Computed values

At the DFT (PBE) level, a (100)-oriented surface of Co₂CaAs₂ (I4/mmm) (6.0-Å-thick slab) shows a work function Φ of 4.1 eV.
In experiments on BN (F-43m), the band gap is 6.1 eV (zinc blende, indirect). At the HSE06@PBE level, c-boron nitride shows a calculated VBM–CBM gap of 5.9 eV.
At the DFT (PBEsol) level, a (100)-oriented surface of Fe₂LaGe₂ (I4/mmm) (10.2-Å-thick slab) (remark: doubtful) shows a work function Φ of 4.1 eV.
At the DFT (PBE) level, P-site Ge in GaInPAs (R3m) (1 in every 7 substituted) shows a substitutional energy of 1.6 eV.
At the DFT (PBEsol) level, B2 AlIr (remark: doubtful) shows a mean density of states in a window of roughly ±0.4 eV centred on EF of 0.244 states/eV per atom.
At the PET-OMat-S (machine-learned potential) level, neutral antisite Te on the Mo sublattice in MoWTe₄ (P6̄m2) (pure-element reservoirs, 24-atom supercell) (remark: doubtful: it includes the strain energy of another functional's geometry) shows a ΔEf of 3.4 eV.
At the DFT (PBE) level, a neutral O vacancy defect (next to 2 Ti and 1 V) in VTiO₄ (Cmmm) (supercell size: 24 atoms) shows a mean density of states in a window of roughly ±0.4 eV centred on EF of 0.476 states/eV per atom, a spin polarisation in the vicinity of the Fermi level of 86.59 %, a total magnetic moment per cell of 5.998 μB and a maximum atom-resolved spin moment of 1.434 μB.
At the DFT (PBE) level, a (001)-oriented surface of hafnium diselenide (P2₁/c) (9.9-Å-thick slab) shows a surface energy σ of 0.6 J m-2.
According to PBEsol+D3(BJ), a 2D sheet of bismuth tribromide (C2/m) (2 layers thick) has an EA of 4.3 eV.
At the HSE06@PBE level, the (110) surface of β-Mg2P2O7 (C2/m) (15.0 Å film) shows an ionization potential of 8.7 eV.
According to DFT (LDA), a (010)-oriented surface of C54-titanium disilicide (6.1-Å-thick slab) has a mean density of states in a window of roughly ±0.2 eV centred on EF of 0.621 states/eV per atom.
According to DFT (r2SCAN), a neutral S vacancy (site 2 of 2) in Cu3TeS3Cl (Cm) (under +0.5% of biaxial strain in the (11-20) plane, 32-atom cell, from the pure elements) (remark: doubtful: it includes the strain energy of another functional's geometry) has a ΔEf of 1.2 eV.
According to DFT (PBE), a (001)-oriented surface of CrB-type nickel monoboride (6.0-Å-thick slab) has a mean density of states in a window of roughly ±0.2 eV centred on EF of 0.362 states/eV per atom.
At the DFT (PBEsol) level, Cs2Rb (Fmmm) shows a length of lattice vector a of 7.103 Å, a unit-cell edge length b of 7.528 Å, a c-axis lattice parameter of 22.47 Å, a ρ_calc of 1.942 g/cm³, a mean nearest-neighbour (NN) spacing of 5.070 Å and a minimum atomic pair distance r_min of 5.070 Å.
According to PBE+D3, a neutral Sr vacancy defect in fluorite-type strontium chloride (Fm3̄m) (Sr-rich limit, 24-atom supercell) has a ΔEf of 10.4 eV.
According to PBE+D3(BJ), a sheet of ZrSnS4 (C2/m) (3 layers) has an ionization potential of 6.5 eV.